Calculated properties

With DFT (r2SCAN), we obtain for a neutral Ni vacancy (V_Ni) in Ni2ZrAl (Fm-3m) a M_tot(with vacancy) − M_tot(pristine) of 0.00 Bohr magnetons. With DFT (r2SCAN), we obtain for a neutral Si vacancy (V_Si) in Ho3Ge2Si3 (P-62c) (remark: 4f moments left out) a M_tot(with vacancy) − M_tot(pristine) of 0.00 Bohr magnetons. Calculations on a neutral Cu vacancy (V_Cu) in YCuS2 (P3m1) with DFT (r2SCAN) yield a M_tot(with vacancy) − M_tot(pristine) of 0.00 Bohr magnetons. With DFT (r2SCAN), we obtain for a neutral N vacancy (V_N) in LuHfN2 (R-3m) a M_tot(with vacancy) − M_tot(pristine) of 0.00 Bohr magnetons. With DFT (r2SCAN), we obtain for a neutral O vacancy (V_O) in defect pyrochlore PbTcO3 a M_tot(with vacancy) − M_tot(pristine) of 1.77 Bohr magnetons. Calculations on a neutral Cu vacancy (V_Cu) in CuCdAlS3 (Cm) with DFT (r2SCAN) (remark: unsure) yield a M_tot(with vacancy) − M_tot(pristine) of 0.00 Bohr magnetons. Calculations on a neutral Cd vacancy (V_Cd) in Cd2SnSiP4 (I-4) with DFT (r2SCAN) yield a M_tot(with vacancy) − M_tot(pristine) of 1.8 Bohr magnetons. Calculations on a neutral Ga vacancy in Ba2Ga3Ge (P-6m2) with r²SCAN+rVV10 yield a M_tot(with vacancy) − M_tot(pristine) of 0.00 Bohr magnetons.